{"compound": "cobalt", "space_group": "Fm-3m", "system": "atomic Cl adsorbate on the (111)-oriented surface, unreconstructed (332) vicinal face with 11.3 Å terraces, close-packed B ledges (triangular microfacets) decorated with one chlorine atom per 7.3 Å, each in an fcc hollow and attached to 2 edge-row and 1 terrace Co", "method": "PBEsol", "remark": "not checked against measurements", "energy relative to the most stable terrace site [eV]": -0.28}
{"compound": "copper", "space_group": "Fm-3m", "system": "atomic I adsorbate on the (100)-oriented surface, unreconstructed vicinal (9 -1 1) face with terraces 11.4 Å across, ledges along [011] decorated with one I per 7.6 Å, each binding to 2 edge-row Cu and 2 terrace Cu", "method": "RPBE on rescaled PBEsol geometries", "remark": "not checked against measurements", "energy relative to the most stable terrace site [eV]": -0.06}
{"compound": "TiN", "space_group": "Fm-3m", "system": "adsorbed atomic Cu on the (100) surface, unreconstructed, with the step along [010], on the vicinal (501) surface with terraces 10.5 Å wide, one Cu per 8.4 Å of step, with Cu at the step, bonded to 1 N of the step's edge, 1 N of the step's foot, 1 Ti beneath the surface and 2 Ti of the step's edge", "method": "PBEsol", "remark": "not checked against measurements", "energy relative to the most stable terrace site [eV]": -1.38}
{"compound": "nickel monoaluminide", "space_group": "Pm-3m", "system": "atomic F adsorbate on the (110)-oriented surface, (5 4 -1) vicinal slab, no reconstruction, steps ∥ [1-11], terraces 10.5 Å across, 1 F/9.9 Å of step, mid-terrace adsorption with 2-fold bonding to terrace Al", "method": "RPBE on rescaled PBEsol geometries", "remark": "not checked against measurements", "energy relative to the most stable terrace site [eV]": 0.08}